| formula | space group | method | lowest optical phonon at the zone centre (negative if imaginary) [cm⁻¹] |
|---|---|---|---|
| AuInS$_2$ | Pmn2$_1$ | DFT (PBEsol) | -30.82 |